Simulation summary

DFT-HSE06 predicts that the Fe-H pair (Fe_{Ga}–H_{i}) in wurtzite GaN (in its lowest form at each charge) (remark: not checked against measurements) has a (+/0) defect level above the top of the valence band of 1.40 eV, a pressure coefficient of the (+1/0) charge transition level with respect to the valence band edge of 3 meV/GPa and a pressure derivative of the (+1/0) level depth below the conduction-band minimum of 36 meV/GPa.
G0W0@ωB97X-D3(BJ)//ωB97X-D3(BJ) gives gaseous GeCl3(NiPr2) (name: trichloro(diisopropylamino)germane) an ionisation energy of occupied level 7, counted from the highest, degenerate levels grouped of 12.5 eV, an ionisation energy of occupied level 8, counted from the highest, degenerate levels grouped of 12.7 eV, an ionisation energy of occupied level 9, counted from the highest, degenerate levels grouped of 13.1 eV, an ionisation energy of occupied level 10, counted from the highest, degenerate levels grouped of 13.9 eV, an ionisation energy of occupied level 11, counted from the highest, degenerate levels grouped of 14.1 eV and an ionisation energy of occupied level 12, counted from the highest, degenerate levels grouped of 14.5 eV.
RPBE//rev-vdW-DF2 predicts that the surface reaction SiH4_ad → SiH3_ad + H_ad on Si-terminated TaSi2(10-12) in the presence of 17.7 coadsorbed Ta per nm² (1.53 nm² cell) (remark: an adsorbed state may be short-lived; it may split as it lands; the layer has a lower arrangement that the search missed) has a forward barrier E_a,fwd, referenced to the adsorbed reactant of 0.13 eV.
harmonic transition-state theory on RPBE//rev-vdW-DF2 gives the reaction CoCp(CO)2* → Co(CO)2* + (Cp)* on Si-terminated CoSi2(111) precovered with 8.1 Cl per nm² (1.49 nm² cell) (remark: the surface itself rearranges; a lower path may have been missed; only an estimate, as no saddle converged; may be too fast, as any rise to the separated fragments isn't counted; DFT didn't follow the whole path) a base-10 logarithm of the reaction probability per incident gas molecule at 300 °C, if not blocked by the layer of -25.6.